Calculated properties

1. am-InGaZnO4, In atom (bonded to 6 O at 2.14 to 2.38 Å), quenched structure 5, no defects: HSE06 on r2SCAN geometries (remark: such values missed their lab check, which had only other elements; a learned potential made the glass; the sign means little, as η is near 1) C_Q(¹¹⁵In) 159 MHz
2. H-terminated Si(001)-(2×1) slab with both in-plane lattice constants changed by −1.5%, neutral Sn atom on Si's site, simulation cell of area 2.29 nm²: RPBE//r2SCAN+rVV10 (remark: r2SCAN+rVV10 missed its lab check) segregation energy from the ninth atomic layer to the sixth atomic layer (negative if favourable) -0.03 eV
3. gas-phase reaction TaMeCl4 → TaMeCl3 + Cl: a collision-limit estimate on ωB97M(2)//PBE0-D3(BJ) (remark: not checked against measurements) maximum possible log10 k∞ at 200 °C, k∞ in s⁻¹ -23.7, maximum possible log10 k∞ at 300 °C, k∞ in s⁻¹ -16.5, maximum possible log10 k∞ at 400 °C, k∞ in s⁻¹ -11.5
4. gaseous SnMe3(CH2Ph), name: (benzyl)trimethyltin: binary-encounter-Bethe (BEB) theory on Hartree-Fock orbitals with an ωB97M-V threshold (remark: not checked against measurements) total electron-impact ionization cross section at 70 eV 28.0 Å², total electron-impact ionization cross section at 100 eV 26.9 Å², total electron-impact ionization cross section at 200 eV 21.0 Å², total electron-impact ionization cross section at 500 eV 12.1 Å², total electron-impact ionization cross section at 1000 eV 7.31 Å²
5. amorphous In-Ga-Zn-O (In:Ga:Zn = 1:3:2), In atom (bonded to 5 O; 3.22 Å from the defect) at interstitial H (charge -1; as H on metal; nearest metals Zn at 1.7 Å, In at 1.8 Å, Ga at 2.8 Å, In at 3.2 Å and Zn at 3.2 Å): HSE06 on r2SCAN geometries (remark: such values missed their lab check, which had only other elements; a learned potential made the glass; the structure isn't a minimum in HSE06; usually not the lowest form at this charge) C_Q(¹¹⁵In) 400 MHz
6. the gas-phase reaction SnCl3(SMe) → SnCl3 + SMe: a collision-limit estimate on ωB97M-V//PBE0-D3(BJ) (remark: not checked against measurements) maximum possible log10 k∞ at 200 °C, k∞ in s⁻¹ -10.8, maximum possible log10 k∞ at 300 °C, k∞ in s⁻¹ -5.7, maximum possible log10 k∞ at 400 °C, k∞ in s⁻¹ -2.1
7. interstitial H in amorphous In-Ga-O with an In/Ga atomic ratio of 2/1, S3 (180-atom structural model): DFT (r2SCAN) (remark: a learned potential made the glass; not checked against measurements; the RPA puts such levels lower in energy) E_CBM − ε(+1/-1) for the lowest-energy site at each q (hydride only at q = -1) -1.34 eV
8. bare (0001) surface of α-Al2O3, O atom (in C5H7O2; bonded to C, and to Al of the surface; accepting an H bond from O; one of 2 alike) of reacted acetylacetone (enol) (split into C5H7O2 (on Al) and H (on O)), at a coverage of 0.73/nm²: PBEsol ΔSCF on r2SCAN+rVV10 geometries (remark: not checked against measurements; other products may be lower) O 1s binding energy minus that of O bonded to C in gaseous acetylacetone 0.16 eV
9. Cu substituting for Si at the Σ5 (210)[001] symmetric tilt grain boundary in diamond-cubic Si, substituting on the most open Si site, charge 0, one solute atom per 0.99 nm²: DFT (r2SCAN) (remark: not checked against measurements) E_seg vs. substitutional solute in bulk Si (E_seg < 0: segregation favored) -0.32 eV
10. Er-substituted m-phase Hf0.5Zr0.5O2 (P21/c) with an Er cation fraction of 6.25% and a compensating O-vacancy fraction of 1.56%, in-plane lattice fixed to the polar phase's (001) plane at 0% biaxial strain, most stable orientation of this phase, one Hf15Zr15Er2O63 special quasirandom structure: DFT (r2SCAN) (remark: not checked against measurements) mean static relative permittivity at constant strain 18.5, out-of-plane static dielectric constant (constant strain, long axis parallel to the film normal, twofold axis perpendicular to it) 15.9, mean optical dielectric constant 4.64, smallest eigenvalue of the static ε_r tensor at zero strain change 15.6, intermediate principal component of the static permittivity tensor (clamped) 19.7, maximum principal static dielectric constant, strain-clamped 20.1
11. gas-phase dissociative electron attachment e⁻ + SbHMe → SbH⁻ + CH3: ωB97M-V//ωB97X-D3(BJ) (remark: not checked against measurements) thermochemical threshold E_th(0 K) 0.97 eV
12. bare rutile TiO2(110), ordered monolayer of the phosphonic acid C8H19O3P (R-PO(OH)2 → RPO3H* + H*, R = octyl, H* on a surface anion), molecular coverage 3.49 nm⁻², 2 per periodic cell: optB88-vdW on rev-vdW-DF2 geometries (remark: not checked against measurements; sensitive to the slab's thickness; protons moved, so the layer isn't quite the equation's product) energy of reaction per attached molecule starting from the unfunctionalised substrate and the gas (negative if downhill) -3.35 eV